Computed values

Task: estimate the RPBE//rev-vdW-DF2 result for the reaction Mo(N(CH3)2)2* + H* → Mo(N(CH3)2)* + HN(CH3)2* on Mo(321) (remark: this method puts whole depositions too far uphill).
Answer: surface reaction energy ΔE, each adsorbate in its own cell 0.30 eV